DFT results

Task: estimate the PET-OMAD-S+D3(BJ) (machine-learned potential) result for ordered Mg0.5Zn2.5Al2N4 in C2, No. 5.
Answer: bulk modulus B0 71 GPa